Meep, on r²SCAN predicts that Ta3N (space group R-3c, no. 167) has an ER of the wire-grid polarizer (WGP) at 365 nm of 33.9 dB and an optical transmission through the wire-grid polarizer (WGP) at 365 nm of 65 %. r²SCAN gives CoAsS (space group Pmn21) a magnetization M of 0.00 μ_B/atom. HSE gives ordered Hf0.25Zr0.5Ti0.25O2 (space group P-1, no. 2) a computed Eg of 4.39 eV. AMSET without the carriers' screening of phonons (r²SCAN's bands fitted to HSE06's, with spin-orbit coupling) gives ordered Hg0.125Cd0.875Te (space group F-43m, no. 216) an AMSET-calculated hole mobility μh at 600 K of 22 cm²/(V s), a maximum p-type power factor at 600 K from AMSET of 10.5 μW/(cm K²), a Seebeck coefficient calculated with AMSET at 600 K and a hole concentration of 10¹⁹ cm⁻³ of 368 μV/K, a maximum p-type thermoelectric figure of merit at 600 K (assumed κL) of 0.44, a μh (AMSET, 600 K, second-best axis) of 22 cm²/(V s) and a hole POP scattering rate at 600 K (undoped crystal) of 135.7 per ps. r²SCAN predicts that MgGa2GeN4 (space group Pmn21, no. 31) has a theoretical density of 5.26 g/cm^3, a formation energy with respect to competing phases of 4 meV atom⁻¹ and a cohesive energy of 4.49 eV/atom. r²SCAN, Reuss's bound at 300 K gives La6IrO12 (space group R-3, no. 148) a r2SCAN Reuss-averaged bulk modulus at 300 K of 124.9 GPa. r²SCAN gives Tl2CaO2 (space group P-3m1, no. 164) a V/N of 19.6 Å³/atom. r²SCAN gives beta-MoGe2 (space group I4/mmm) an rms electron velocity at the Fermi level of 5.15 10⁵ m/s, an ωp,a of 2.01 eV, an ωp (E ∥ b) of 2.01 eV and a c-axis plasma frequency of 2.57 eV. G0W0@r²SCAN, with spin-orbit coupling where it matters, at 300 K predicts that ZnGa2SnAs4 (space group I-4, no. 82) (start: r²SCAN, carriers: electrons) has an electron DOS effective mass (G0W0) of 0.05 m_e. GGA-PBEsol predicts that Ge3Te2Cl6 (space group P-3, no. 147) (wavelength: 555, thickness: 200) has a CIE b* of 16, a chroma of 17, a total solar absorptance of a smooth, flat surface of 71 %, a visible light transmittance of a film 200 nm thick of 4 %, a hyperbolic bandwidth of 0.10 eV and a reflectivity difference ΔR between polarisations at λ = 555 nm of 6 points. HSE predicts that ordered MgTe0.8S0.2 (space group I-4m2, no. 119) (temperature: 300) has a HSE06 κph(300 K) along the crystallographic c axis from the Peierls–Boltzmann equation of 6.15 W m-1 K-1. Boltzmann equation in PET-MAD, on a structure that the potential relaxed and DFT didn't gives ZnHfN2 (space group P3m1, no. 156) (temperature: 300) a direction-averaged lattice thermal conductivity at 300 K from the phonon BTE with a machine-learning interatomic potential of 11.47 W m-1 K-1, a largest eigenvalue of the κl tensor at 300 K (MLIP + BTE) of 12.30 W m-1 K-1, a Boltzmann-transport lattice thermal conductivity κl along the poorest-conducting direction at 300 K from a machine-learned force field of 9.82 W m-1 K-1, a MLIP-based Boltzmann-transport lattice thermal conductivity anisotropy (highest/lowest direction) at 300 K of 1.25, a Tr(κL)/3 of the isotope-pure crystal at 300 K from the phonon Boltzmann equation with an ML interatomic potential of 11.64 W m-1 K-1 and an average fractional linewidth Γ/ω at T = 300 K from the phonon BTE with an ML potential of 2.83 %. r²SCAN+rVV10 predicts that PtP2S6 (space group C2, no. 5) has an E_form of -0.30 eV/atom. r²SCAN gives TaCuSi (space group P4/nmm) an E_form of -0.44 eV/atom. r²SCAN predicts that ZrSn2O6 (space group Cmmm, no. 65) has a theoretical density of 6.33 g/cm^3, a formation energy with respect to competing phases of 28 meV atom⁻¹ and a cohesive energy of 5.72 eV/atom. GGA-PBEsol predicts that CaCu2Au3 (space group P6/mmm, no. 191) has a magnetization M of 0.00 μ_B/atom. G0W0@r²SCAN gives strontium dioxide (space group P3121, no. 152) (gap: G0W0) a computed Eg^dir (G0W0, no excitonic effects) of 6.65 eV. phonons alone in r²SCAN, at 300 K gives YCF (space group C2/m, no. 12) (spin-orbit: if heavy) a ρph(300 K) of 28.90 μΩ·cm and an electron λ_mfp (300 K, r2SCAN, any SOC correction applied) of 7.2 nm. derived from displacements and Berry phases for the dielectric response (r²SCAN+U) gives MnGaV2O8 (space group P-1, no. 2) a wavenumber of the lowest infrared-active vibration of 107 cm^-1. r²SCAN gives ordered MnGe0.25Si0.75 (space group Pm, no. 6) an E_form of -0.18 eV/atom. r²SCAN predicts that LuHfPt2SnBi (space group P-4m2, no. 115) has a bulk modulus K of 123 GPa. r²SCAN gives PbSn2O6 (space group Pbcn, no. 60) a shear modulus of elasticity of 74 GPa and a Young's modulus of elasticity of 194 GPa. r²SCAN gives K4TeO5 (space group I4, no. 79) a V/N of 17.9 Å³/atom. r²SCAN predicts that SrBi2SnS5 (space group P3m1) has a shear modulus of elasticity of 17 GPa and a Young's modulus of elasticity of 43 GPa. HSE gives BaMgCdAs2 (space group P4/nmm, no. 129) (carriers: both) a minimum eigenvalue of the electron effective mass tensor at the HSE06 level of 0.23 m_e, a me* (HSE06, heaviest direction) of 2.23 m_e, an assured HSE06 electron DOS effective mass of 0.46 m_e, an n-type Fermi surface complexity factor Nv*K* from HSE06 of 1.7, an assured electron complexity factor (HSE06) of 1.7 and a smallest HSE06-calculated vertical energy difference between the electron band and the next band near the CB edge of 0.06 eV. r²SCAN+rVV10 gives TlInSe2 (space group R-3m) a lattice contribution to the thermal conductivity at 300 K, maximized over direction (Boltzmann equation, r2SCAN functional) of 1.16 W m-1 K-1. r²SCAN gives ZrCoAs (space group F-43m, no. 216) a V/N of 16.3 Å³/atom. r²SCAN+rVV10 gives Cu2SiTe3 (space group Cc, no. 9) a κph,a (300 K, r2SCAN BTE) of 7.23 W m-1 K-1, a lattice thermal conductivity along the b axis at 300 K (BTE, r2SCAN) of 6.78 W m-1 K-1, a phonon thermal conductivity along the c axis at 300 K from r2SCAN Boltzmann transport calculations of 7.03 W m-1 K-1, a Λ50 at 300 K (phonon BTE, r2SCAN) of 152.4 nm, a mean κ_lat at 300 K with no phonon–isotope scattering (r2SCAN phonon BTE) of 7.10 W m-1 K-1 and a τ_4ph⁻¹/τ_tot⁻¹ for heat-carrying modes (r2SCAN-BTE, T = 300 K) of 12.7 %. r²SCAN gives La2YMg2 (space group I4/mmm, no. 139) a maximum magnetic moment on an individual atom of 0.23 Bohr magnetons, a magnetization of 0.00 T, an absolute value of the spin polarization at EF of 0.00 % and an energy of the lowest non-ferromagnetic order relative to the ferromagnetic state of -5 meV per magnetic atom. r²SCAN+rVV10 gives CdGa6As4Se4 (space group P-42m, no. 111) a theoretical density of 5.30 g/cm^3, a formation energy with respect to competing phases of 14 meV atom⁻¹ and a cohesive energy of 3.40 eV/atom. r²SCAN predicts that Lu3Pd8Sb4 (space group Fm-3m, no. 225) has an E_form of -0.83 eV/atom. r²SCAN predicts that the (2 0 -1) surface of Pd2Ga2O7 (space group C2/m, no. 12) has an E_surf of 0.86 J/m².